Y3Cu4Ge4 (yttrium copper germanide) (No. 71); r2SCAN meta-GGA; rigidity modulus 74 GPa; Young's modulus 180 GPa